| Crystal | System | Method | Remark | Result |
|---|---|---|---|---|
| bare (100) face of TiN | reaction [C2H3O2]* + MoO2Br2 → Br* + [C2H3O2]MoO2Br* at a full inhibitor layer of acetic acid (bound by AcOH → C2H3O2* + ½ H2; 5.6 per nm²), supercell area 1.78 nm², p_gas = 10 Pa | transition-state theory on optB88-vdW//r²SCAN+rVV10 | not checked against measurements; from a constrained structure, not a true saddle; in the adsorbed product the ligand only bridges to the surface; the constraint may raise the top; with estimated vibrations | log10 of the rate constant of the reverse reaction in s⁻¹ at 400 °C 7.2 |
| bare W(110) slab | reaction HfCp(NMe2)3 → C11H22HfN3* + H* (by C-H scission; HfCp(NMe2)3 = (cyclopentadienyl)tris(dimethylamido)hafnium) at a full inhibitor layer of trimethoxy(phenyl)silane (bound by SiPh(OMe)3 → SiC9H13O3* + ½ H2; 1.3 per nm²), less one molecule per cell,, supercell area 1.48 nm², p_gas = 10 Pa | transition-state theory on r²SCAN+rVV10 | not checked against measurements; a spectator ligand has slipped on or left its metal; an unconfirmed saddle; with estimated vibrations | log10 of the rate constant of the reverse reaction in s⁻¹ at 250 °C 1.4 |
| amorphous HfO2 surface bearing 6.7 OH groups per nm² | reaction O-H* + HfCl4 → O-HfCl3* + HCl at a full inhibitor layer of bis(dimethylamino)dimethylsilane (bound by SiMe2(NMe2)2 + H* → SiC4H12N* + C2H7N; 1.7 per nm²), supercell area 1.19 nm², p_gas = 10 Pa | transition-state theory on ωB97M-V//r²SCAN+rVV10 | not checked against measurements; one patch of a glass that a learned potential made; other bonds change too; with estimated vibrations | log10 of the rate constant of the reverse reaction in s⁻¹ at 250 °C -3.2; Arrhenius activation energy for product desorption into the gas phase at 250 °C 0.27 eV; log10 of the desorption rate constant of the gaseous product in s⁻¹ at 250 °C 11.7 |
| bare Ru(0001) slab | reaction Mo(C6H6)2 → C12H11Mo* + H* (by C-H scission), supercell area 1.01 nm², p_gas = 10 Pa | transition-state theory on r²SCAN+rVV10 | this method missed its lab check on sticking probabilities; crowded by its periodic images | log10 of the rate constant of the reverse reaction in s⁻¹ at 250 °C 6.5 |
| bare Mo(110) | reaction Ru(C6H6)(chd) → Ru(C6H6)* + chd* (Ru(C6H6)(chd) = (benzene)(1,3-cyclohexadiene)ruthenium), 1.12 nm² cell, gas at 10 Pa | transition-state theory on r²SCAN+rVV10 | this method missed its lab check on sticking probabilities; from a constrained structure, not a true saddle; with estimated vibrations | log10 of the rate constant of the reverse reaction in s⁻¹ at 250 °C 4.1 |